Calculated properties

At the r2SCAN level, a 2D slab of WSSe (in-plane strain: -2.4%, biaxial) (remark: doubtful) shows an E_vac − E_CBM of 4.0 eV.

According to PBE, a 2D slab of TiS₂ (titanium(IV) sulfide) (same cell size and shape as SnS₂) has an E_vac − E_CBM of 5.8 eV.

At the RPBE level, a sheet of InI shows an E_vac − E_CBM of 2.4 eV.

At the PBEsol level, a 2D slab of SnSe (tin monoselenide) (in-plane strain: -1%, biaxial) (remark: doubtful: the k-points may have missed a band edge, or a crossing of bands) shows an E_vac − E_CBM of 3.4 eV.

According to WC, a 2D slab of PbSeO₃ (lead selenite) (in-plane strain: +3%, biaxial) has an E_vac − E_CBM of 2.5 eV.

At the LDA level, a sheet of MoPtSe2Te2 (remark: doubtful: this method may have relaxed the cell to another structure than the given one) shows an E_vac − E_CBM of 5.0 eV.

At the LDA level, a 2D slab of ordered In₀.₅Ga₀.₅Te (remark: doubtful) shows an E_vac − E_CBM of 4.1 eV.

According to HSE06@PBE, a 2D slab of ordered W₀.₅Mo₀.₅O₃ (+2% in-plane uniaxial strain perpendicular to the shortest lattice vector, other dimensions fixed) (remark: doubtful) has an E_vac − E_CBM of 6.8 eV.

According to PBEsol, a sheet of Sb4Se5S (-0.8% uniaxial strain in its plane, at right angles to a shortest lattice vector) has an E_vac − E_CBM of 4.7 eV.

According to LAK, a sheet of InSbSeTe2 (on the lattice of BiSbSeTe2) (remark: doubtful) has an E_vac − E_CBM of 4.8 eV.

According to LDA, a 2D slab of GaIn₂Sb₃Se₉ (remark: doubtful) has an E_vac − E_CBM of 4.5 eV.

At the PBEsol level, a sheet of MoTe2 shows an E_vac − E_CBM of 3.8 eV.